crystal, space group, system, method, result
ReMoS₄, "Pmma, No. 51", -1.5% strain applied along the [010] axis, PBE+D3(BJ), d_max from S to its first coordination shell 2.445 angstrom; strain averaged over the two transverse directions 0.390 %
BaSnS2, P21/c, +1% biaxial strain in the (010) plane, LDA, d_max from S to its first coordination shell 2.610 angstrom; perpendicular strain ε_⊥ along the (010) normal -0.570 %
ordered SnS₁.₅Te₀.₅, "C2, No. 5", under an applied pressure of 1.5 GPa, r²SCAN, d_max from S to its first coordination shell 2.420 angstrom; relative volume change -9.771 %
Sn₂Mg₂STe₃, "Pmmm, No. 47", +3% (001) biaxial strain, PBEsol, d_max from S to its first coordination shell 3.131 angstrom; perpendicular strain ε_⊥ along the (001) normal -2.010 %
ordered Sb₂S₁.₅Se₁.₅, "Pm, No. 6", +0.5% strain applied along the [010] axis, r²SCAN+D3(BJ), d_max from S to its first coordination shell 2.698 angstrom
ordered As₂Se₀.₅S₀.₅, "Pc, No. 7", under an applied pressure of 1 GPa, r²SCAN+D3(BJ), d_max from S to its first coordination shell 2.228 angstrom; relative volume change -2.810 %
Ag2Cu2OS, Cmm2, -1% uniaxial strain along [100], PBE, d_max from S to its first coordination shell 2.359 angstrom; strain averaged over the two transverse directions 0.414 %
ZrHf₂S₆, "C2/m, No. 12", +1.5% (001) biaxial strain, PBE+D3(BJ), d_max from S to its first coordination shell 2.570 angstrom; perpendicular strain ε_⊥ along the (001) normal -0.603 %
In₂Ag₂SSe₃, "C2, No. 5", -0.75% strain applied along the [100] axis, LDA, d_max from S to its first coordination shell 2.480 angstrom; strain averaged over the two transverse directions 0.297 %
PtCrS₄, "P2/m, No. 10", -0.75% strain applied along the [001] axis, rev-vdW-DF2, d_max from S to its first coordination shell 2.410 angstrom; strain averaged over the two transverse directions 0.246 %
Sn₅CdS₆, "Pm, No. 6", +0.75% (010) biaxial strain, r²SCAN+rVV10, d_max from S to its first coordination shell 3.287 angstrom; perpendicular strain ε_⊥ along the (010) normal -0.378 %
Pb₆SeS₅, "C2/m, No. 12", -0.75% (010) biaxial strain, PBE, d_max from S to its first coordination shell 3.031 angstrom; perpendicular strain ε_⊥ along the (010) normal 0.566 %